Compound  Space group  Theory  Result
La<sub>4</sub>NiFe<sub>3</sub>O<sub>12</sub>  P-1  r2SCAN+U  elastic stiffness C45 -1.7 GPa; elastic stiffness C46 0.2 GPa; elastic stiffness C56 0.7 GPa
La<sub>2</sub>ZnVO<sub>6</sub>  P2<sub>1</sub>/c  r2SCAN+U  elastic stiffness C11 290 GPa; elastic stiffness C12 123 GPa; elastic stiffness C13 129 GPa; elastic stiffness C22 214 GPa; elastic stiffness C23 110 GPa; elastic stiffness C33 257 GPa